Simulation summary

ZnCdTaN3 (zinc cadmium tantalum nitride) in Cm by r2SCAN => strong-absorption onset (α = 10 μm⁻¹) 3.304 eV, spectral reflectance at 589 nm 21.71 %, refractive index n (λ = 589 nm) 2.745, imaginary refractive index (589 nm) 0.000, refractive index n (λ = 193 nm) 2.329, imaginary refractive index (193 nm) 1.713
Hf$_{2}$In$_{2}$C (hafnium indium carbide) in R-3m, (0001)-plane biaxial strain: +3% by MS-B86bl => mean density of states in a window of roughly ±0.2 eV centred on E$_{F}$ 0.367 states/eV per atom
CsNbI5Cl in P1 by mTASK (remark: doubtful) => hole effective mass m$_{h}$* harmonically averaged over directions 0.804 m₀
ScCl$_{3}$ (scandium chloride), 2D slab by PBEsol => ionization potential (IP) 8.1 eV